When InSnSeS in R3m is calculated with GGA-PBEsol (remark: without LO-TO splitting), the highest zone-center phonon frequency is 157 cm-1. We ran r²SCAN on CoRhLaCa in Amm2 (remark: doubtful: it relaxed to a cell whose proportions differ from the given one's by over 8%; without LO-TO splitting) and found that its highest zone-center phonon frequency is 221 cm-1. We ran r²SCAN on CdLiRbO2 in C2/m (+3% biaxial strain in the (001) plane, other dimensions held) (remark: without LO-TO splitting) and found that its highest zone-center phonon frequency is 479 cm-1. We ran GGA-PBEsol on RbHO in Cmc21 (remark: without LO-TO splitting) and found that its highest zone-center phonon frequency is 3300 cm-1.